{"compound": "CaMg7Ni5", "space_group": "Imm2", "method": "r2SCAN", "formation energy [eV per atom]": -0.07}
{"compound": "TiYO₃Br", "space_group": "C2/m", "method": "r2SCAN", "formation energy [eV per atom]": -3.28}
{"compound": "ScCeSi₃", "space_group": "Cmcm", "method": "r2SCAN", "formation energy [eV per atom]": -0.73}
{"compound": "LaCo4Cu", "space_group": "P-6m2", "method": "r2SCAN", "formation energy [eV per atom]": 0.06}